We ran GGA-PBE on monoclinic Zn2SnGeN4 (Pc) (uniaxial strain ∥ [001]: -0.75%) (remark: doubtful: the differences between the cells may be largely numerical noise or rounding) and found that its electron band mass is 0.10 m_e.

When cubic La2CuTiSe6 (Fm-3m) is calculated with GGA-PBEsol, the density is 6.255 g/cm³, the average distance from each atom to its closest neighbor is 2.612 Å, the unit-cell parameter a is 9.713 Å and the ⟨d⟩ from the Se site to its 2 NNs is 2.428 Å.

When tetragonal CsRbF2 (P4/mmm) is calculated with PBE+D3, the shear modulus (VRH average) is 11.67 GPa, the E_Hill is 30.16 GPa, the elastic stiffness constant C11 is 36.99 GPa, the elastic stiffness constant C12 is 19.23 GPa and the elastic stiffness constant C13 is 13.48 GPa.

When monoclinic SnPtS4 (P2/m) (under biaxial strain of -0.75% in the (001) plane) is calculated with PBE+D3(BJ), the unit-cell parameter a is 5.260 Å, the unit-cell parameter b is 3.601 Å, the lattice parameter c is 6.271 Å, the density is 6.179 g/cm³, the average distance from each atom to its closest neighbor is 2.426 Å and the minimum distance from Sn to its nearest neighbors is 2.551 Å.

We ran GGA-PBEsol on rhombohedral TiBiFe2O6 (R3) and found that its total magnetic moment per atom is 0.01 Bohr magnetons per atom.

When ReSSe (Imm2) is calculated with PBE+D3(BJ), the total magnetic moment per atom is 0.09 Bohr magnetons per atom.

When rhombohedral NaLiCl2 (R-3m) is calculated with PET-OMat-S (machine-learned potential), the formation energy per atom is -1.94 eV atom⁻¹.

When a sheet of WHfTe4 (on the lattice of WMoTe4) is calculated with GGA-PBE, the work function φ is 4.77 eV.